DFT results

Crystal	Symmetry	Case	Method	Remark	Result
ordered In0.25Al0.75P	P-43m, No. 215	substitutional Rh impurity at the Al site, ordered phase of the alloy	DD-RSH-CAM	-	FWHM at 300 K of the luminescence from electron capture by a centre of charge +1 0.24 eV
monoclinic arsenic triselenide	P21/c, No. 14	substitutional I impurity at the Se site, 4e Wyckoff site, 2 As neighbours, mean distance 2.43 Å	DD-RSH-CAM	a charge may not be stable; this method missed its lab check on levels	emission FWHM at 300 K for hole capture in charge state 0 0.36 eV
ordered Ga0.875Al0.125As	F-43m, No. 216	Ti in an interstitial position, ordered phase of the alloy	DD-RSH-CAM	a lower state may be missing; this method missed its lab check on levels	FWHM at 300 K of the luminescence from electron capture by a centre of charge +2 0.21 eV
InAlP2	P-4m2	Mn on In's site	DD-RSH-CAM	this method missed its lab check on levels	FWHM at 300 K of the luminescence from electron capture by a centre of charge 0 0.23 eV
ordered Mg0.25Zn0.75Se	P-43m, No. 215	substitutional Sn impurity at the Mg site, ordered phase of the alloy	HSE06 hybrid DFT	-	emission FWHM at 300 K for hole capture in charge state +1 0.40 eV
zinc blende ZnS	-	substitutional B impurity at the S site	DD-RSH-CAM	-	emission FWHM at 300 K for hole capture in charge state -1 0.43 eV
rhombohedral LaAlO3	R-3c	As on La's site	HSE06 hybrid DFT	-	emission FWHM at 300 K for hole capture in charge state -1 0.78 eV
normal spinel magnesium aluminate	-	substitutional Pb impurity at the Mg site	DD-RSH-CAM	-	emission FWHM at 300 K for hole capture in charge state 0 0.77 eV
cubic cadmium telluride	-	substitutional Ge impurity at the Cd site	DD-RSH-CAM	-	FWHM at 300 K of the luminescence from electron capture by a centre of charge +1 0.32 eV
Al2SbAs	P-4m2	Co on Al's site, an ordered alloy	HSE06 hybrid DFT	this method missed its lab check on levels	FWHM at 300 K of the luminescence from electron capture by a centre of charge 0 0.24 eV
rutile titanium dioxide	-	substitutional Cr impurity at the Ti site	DD-RSH-CAM	this method missed its lab check on levels	emission FWHM at 300 K for hole capture in charge state -2 0.69 eV
ZrSiO4	I41/amd	Mo on Zr's site	HSE06 hybrid DFT	-	FWHM at 300 K of the luminescence from electron capture by a centre of charge +1 0.83 eV
silicon carbodiimide nitride	Aea2, No. 41	substitutional Zn impurity at the C site	HSE06 hybrid DFT	-	emission FWHM at 300 K for hole capture in charge state -2 0.68 eV
ordered AlSb0.75As0.25	P-43m, No. 215	substitutional Li impurity at the Al site, ordered phase of the alloy	HSE06 hybrid DFT	-	FWHM at 300 K of the luminescence from electron capture by a centre of charge -1 0.25 eV
BN	F-43m	vanadium (V, which isn't a vacancy) on B's site	DD-RSH-CAM	this method missed its lab check on levels	FWHM at 300 K of the luminescence from electron capture by a centre of charge +1 0.65 eV